DFT results

| Formula | Space group | Theory | Share of the lattice thermal conductivity that is tunnelling between modes at 300 K by the Boltzmann equation in r2SCAN [%] | Mean width of the phonons, as a share of their frequency, in r2SCAN with dispersion forces at 300 K [%] | Mean lattice thermal conductivity at 300 K by the Boltzmann equation in r2SCAN [W/(m K)] |
|---|---|---|---|---|---|
| Re2SeS3 | P-1 | Boltzmann equation in r2SCAN+rVV10 | 0.00 | 0.3 | 35.67 |